{"compound": "lutetium palladium platinum silicide Lu4Pd3PtSi4", "space_group": "No. 5", "method": "r2SCAN meta-GGA", "average distance from Pt to its 3 nearest neighbors [Å]": 2.349, "average distance from Pd to its 3 nearest neighbors [Å]": 2.352}